DFT results

DFT (r2SCAN) gives CoPtNi2SiGe in #44 a mass density of 10.58 g/cc, an average nearest-neighbor distance of 2.304 Å, a lattice constant a of 4.947 Å, a lattice parameter b of 4.961 Å, a c lattice constant of 12.07 Å and an average distance between Ge and its 9 nearest neighbours of 2.442 Å.
DFT (r2SCAN) gives Pb6Sn2S7Se in #47 a lattice constant a of 4.216 Å, a lattice parameter b of 8.436 Å and a c lattice constant of 11.92 Å.
hybrid DFT (HSE06) gives MnCo5Ga4 in P4/mmm an electronic DOS in a window of about ±0.2 eV centered on the Fermi energy of 0.367 states/eV per atom, an electron spin polarization in an energy window around EF of -20.91 % and a largest on-site spin moment of 3.664 μ_B.
rMGGAC predicts that Si-site In (next to 4 Ir and 1 Si) in La2Ir3RhSi4 in #21 (1 in 12) has an electronic DOS in a window of about ±0.4 eV centered on the Fermi energy of 0.383 states/eV per atom.
hybrid DFT (HSE06) gives a (11-20)-oriented surface of SrAuBi in #187 (14.3 Å film) a calculated E_gap of 0.0 eV.
hybrid DFT (HSE06) gives the (100) surface of In4GeS3 in I4/mmm (8.4 Å film) a calculated E_gap of 0.0 eV.
DFT (r2SCAN) predicts that a neutral La vacancy in BaLaFeO4 in I4mm (35-atom cell) has a maximum atomic displacement in the host lattice of 0.911 Å.
DFT-PBEsol predicts that Ti substituting for V (next to 8 V) in V8Rh in I4/mmm (1 in 24) has a ΔE_sub of 0.3 eV.
DFT (r2SCAN) gives a (110)-oriented surface of SrPdTe in #109 (9.4 Å film) an ionisation energy of 3.7 eV.
MACE-MPA-0 (machine-learned potential) predicts that ZrNi2Si in #194 has a bulk modulus K of 174 GPa.
PET-MAD-S 1.6 (machine-learned potential) gives Al-site Sn in Al6Ge5 in #167 (1 in 24) a ΔE_sub of 0.6 eV.
HISS gives Cs2PdI2Br4 in I4/mmm a calculated max. energy gap near EF of 1.839 eV and a calculated HOMO-LUMO gap of 1.839 eV.
DFT (r2SCAN) predicts that a (10-10)-oriented surface of Fe7Co2 in #164 (6.9 Å film) has a work function of 4.2 eV.
mBEEF predicts that In3Te2 in #12 has an electronic DOS in a window of about ±0.4 eV centered on the Fermi energy of 0.323 states/eV per atom.
PET-MAD-S 1.6 (machine-learned potential) predicts that LiRaAgAs2 in I-4m2 has a wavenumber of the lowest-lying optical phonon at the Brillouin zone centre (negative if imaginary) of 41.95 cm^-1.
PET-OMat-S (machine-learned potential) predicts that CaHgI2 in R-3m has an atomic volume of 49 Å³/atom.
LAK gives the neutral Ni vacancy (site 8 of 8) in γ-Ni31Si12 (43-atom cell, Si-rich) (remark: doubtful: it includes the strain energy of another functional's geometry) a formation energy E_f of 0.3 eV.
DFT (r2SCAN) gives Be3HgZn2Te6 in #8 (remark: doubtful) an average electron effective mass of 0.42 mₑ.
DFT-PBEsol gives a (100)-oriented slab of NbNiAs (about 9 Å thick, with Ge for the outermost As) an electronic DOS in a window of about ±0.2 eV centered on the Fermi energy of 0.583 states/eV per atom.
hybrid DFT (HSE06) gives RaMgSbH in P3m1 a direction-averaged hole mass mh (harmonic mean) of 0.428 mₑ.
DFT (r2SCAN) gives a neutral Zn antisite on the Al site in Y2ZnAl in #225 (32-atom cell, from the pure elements) a formation energy E_f of 0.2 eV.
DFT-PBEsol predicts that DyAgTe2 in P-421m has an electron spin polarization in an energy window around EF of -90.01 % and a largest on-site spin moment of 4.715 μ_B.
hybrid DFT (HSE06) predicts that Au substituting for Pt (4-fold site) in Sr2RuPt3Ge4 in P-4m2 (1 in 9) has a ΔE_sub of 1.5 eV.
DFT (r2SCAN) predicts that Cu-site Au in CaCu2O3 in #59 (1 in 16) (remark: doubtful: the cells may differ in a second way, such as a distortion that only some of them made, so their differences needn't come from the stated change) has an electronic DOS in a window of about ±0.4 eV centered on the Fermi energy of 0.254 states/eV per atom.